Simulation summary

| Crystal | Case | Functional | Remark | Nuclear quadrupole coupling constant C_Q of ¹⁷O [MHz] |
|---|---|---|---|---|
| a-InGaZnO4 at a low density of 4.75 g/cm³ | O atom (bonded to 1 In, 1 Ga and 1 Zn at 1.85 to 2.19 Å), sample 4, generated by quenching, no defect introduced | r2SCAN with semicore states | such values missed their lab check; a learned potential made the glass | 5.53 |